Q: What does r²SCAN give for InGa2Al3N6 [P3m1] (-2.4% biaxial strain in the (10-10) plane, other dimensions held)?
A: The E(ε) − E(0) is 20.15 meV atom⁻¹ and the mean biaxial stress (tension positive) is -12.23 GPa.